Computed values

Within r²SCAN+rVV10, a shorted capacitor of polar (Pca21) Hf0.5Zr0.5O2 (001) between Pt(111) electrodes (8 cation planes thick, ordered alloy, fcc Pt strained to fit the film, abrupt single-domain model, polarization counted from cubic fluorite, polarized from bottom to top, with one O moved from the film's outermost layer into the electrode at the bottom interface, one per 53 Å², neutral cell, planes counted from the interface that the polarization points away from) (remark: not checked against measurements; the electrode is strained by up to 5.7%; an electrode reconstructed) is found to have a Fermi-level-referenced band shift from the defect at cation plane 1 of -0.33 eV, a Fermi-level-referenced band shift from the defect at cation plane 2 of -0.25 eV, a Fermi-level-referenced band shift from the defect at cation plane 3 of -0.20 eV, a Fermi-level-referenced band shift from the defect at cation plane 4 of -0.15 eV, a Fermi-level-referenced band shift from the defect at cation plane 5 of -0.11 eV and a Fermi-level-referenced band shift from the defect at cation plane 6 of -0.07 eV.
Within r²SCAN + a wind-force scattering model, the vacancy-mediated Re self-diffusion jump in Re-Al compound Re2Al (space group I4/mmm) (jump vector (-0.5, 0.5, -0.16) in fractional coordinates, jump length 2.62 Å) (remark: this method missed its lab check; rough, as the atom's moment jumps along the path; not relaxed in its magnetic state; its sign is often wrong in transition metals) is found to have an electromigration wind-force coefficient K, Z*_wind × ρ, with j parallel to the jump vector (negative = force in the direction of electron flow) of -267 μΩ-cm, a product of resistivity and wind effective charge number, K, current along the c axis (negative if the atom is pushed with the electrons) of 69 μΩ-cm and a wind-force coefficient K, product of the wind effective valence and the resistivity, with current normal to the c axis (negative = pushed with the electron flow) of -447 μΩ-cm.
Within rev-vdW-DF2, the band of the skeletal bend at N bonded to two C and Hf (mixed with the torsion of CH3 bonded to N; Hf-N stretch of N bonded to two C and Hf; one mode per cell) at the reacting site after the step O-Hf(C5H5)(NMe2)2* → O-HfH(C5H5)(NMe2)* + MeN=CH2 (earlier: HfCp(NMe2)3 binds at O-H and loses NMe2 as HNMe2) on α-cristobalite SiO2(101) slab bearing 4.9 single silanols (≡Si-OH) per square nanometer of surface (computational cell 1.6 nm² in area) (remark: not checked against measurements; the product may have lower forms) is found to have a surface-normal component of the infrared intensity per cell of 1.3 km/mol.
Within LAK on r²SCAN geometries, an In atom (neighbours O at 2.11, 2.14, 2.15, 2.22, 2.31 and 2.44 Å; nearest metal Ga at 3.03 Å; 2.78 Å from the defect) at interstitial H (charge +1; as a hydroxyl; nearest metals In at 2.6 Å, In at 2.7 Å, In at 2.8 Å, Ga at 2.8 Å and In at 2.9 Å) in amorphous mixed oxide of indium, gallium and zinc in the atomic proportions 3:1:2 (remark: such values missed their lab check, which had only other elements; a learned potential made the glass) is found to have a QCC C_Q for In-115 of -236 MHz and an electric field gradient asymmetry parameter of 0.17.
Within optB88-vdW//rev-vdW-DF2, the reaction TiCpCl3(g) + 7/6 Si3H8(g) → TiSi2(s) + CpH(g) + 3/2 SiCl2(g) + 25/6 H2(g) (remark: this method missed its lab check, putting depositions too far uphill) is found to have a ZPE-uncorrected reaction energy (electronic energies only) of 2.78 eV, a reaction free energy ΔG(T = 200 °C, pi = 1 bar for each gas) of 0.10 eV, a reaction free energy ΔG(T = 300 °C, pi = 1 bar for each gas) of -0.40 eV and a reaction free energy ΔG(T = 400 °C, pi = 1 bar for each gas) of -0.91 eV.
Within r²SCAN+rVV10, a freestanding (001)-oriented HfO2 thin film 6 cation layers thick, cut from the ferroelectric orthorhombic Pca2_1 phase (polar axis along c, N substituted for O on the positive face and F for O on the negative face, 1 of each per 26 Å² cell) (remark: not checked against measurements) is found to have an interlayer separation Δz between cation planes 1 and 2 (plane 1 at the positive polar surface) of 2.228 Å, an interlayer separation Δz between cation planes 2 and 3 (plane 1 at the positive polar surface) of 2.543 Å, an interlayer separation Δz between cation planes 3 and 4 (plane 1 at the positive polar surface) of 2.494 Å, an interlayer separation Δz between cation planes 4 and 5 (plane 1 at the positive polar surface) of 2.530 Å and an interlayer separation Δz between cation planes 5 and 6 (plane 1 at the positive polar surface) of 2.492 Å.
An O atom (bonded to 2 In and 2 Ga; to 3 In and 1 Ga without the defect; 2.69 Å from the defect) at interstitial H (charge +1; as a hydroxyl; nearest metals Ga at 2.3 Å, Ga at 2.5 Å, In at 2.7 Å, In at 3.1 Å and In at 3.3 Å) in amorphous ternary oxide containing indium and gallium in a mole ratio of 2 to 1 was studied in LAK on r²SCAN geometries (remark: such values missed their lab check; a learned potential made the glass; includes a lasting rearrangement of the glass), where its ¹⁷O quadrupolar coupling constant C_Q equals -1.70 MHz.
A V_Sn center in tetragonal rutile SnO2 (charge -1, spin 1/2, about C1 symmetry, nucleus: O with 3 Sn at 2.05 to 2.09 Å, 2.57 Å from the atom with the most spin) was studied in DD-PBE0 on HSE06 geometries (remark: the state is in doubt), where its a_iso(¹⁷O) equals -10.7 MHz, its ¹⁷O dipolar hyperfine coupling T (A∥ = a_iso + 2T) equals -6.06 MHz, its eQV_zz/h at the ¹⁷O nucleus equals 6.63 MHz and its Voronoi spin population of the atom equals 0.031 electrons.
A Zn atom (neighbours O at 1.91, 1.94, 1.97 and 2.07 Å; nearest metal Zn at 2.81 Å; 4.31 Å from the defect) at an O vacancy (charge +1; the missing O was bonded to 2 Ga and 1 Zn; nearest metals Ga at 1.7 Å, Zn at 2.9 Å, Ga at 3.0 Å, Ga at 3.1 Å and Ga at 3.3 Å) in amorphous mixed oxide of indium, gallium and zinc in the atomic proportions 1:3:2 was studied in HSE06 on r²SCAN geometries (remark: a learned potential made the glass; this form is never the stable one in HSE06), where its s-orbital spin population in the atom's PAW sphere equals 0.002 electrons, its spin-up minus spin-down p occupancy of the atom's PAW sphere equals 0.002 electrons and its d-orbital spin population in the atom's PAW sphere equals 0.001 electrons.
Within PBE0-D3(BJ)//ωB97X-D3(BJ), the gas-phase dissociative ionization e⁻ + GaMe2(nBu) → GaMe2⁺ + nBu + 2 e⁻ (remark: not checked against measurements) is found to have an Eth (thermochemical, 0 K) of 8.85 eV.
the asymmetric 50.1° grain boundary (2 -3 0)/(-2 8 -7) (Σ39) in bcc W was studied in PBEsol (remark: not checked against measurements), where its γGB equals 2.71 J/m².
An O atom (neighbours In at 2.13 Å (which has 5 O), Ga at 2.16 Å (5 O), In at 2.22 Å (5 O), In at 2.27 Å (5 O)) in amorphous mixed oxide of indium, gallium and zinc in the atomic proportions 3:1:1 (no defects, quench #2) was studied in r²SCAN ΔSCF (remark: not checked against measurements; a learned potential made the glass), where its ΔBE(O 1s) relative to the O mean in the defect-free film equals 0.05 eV.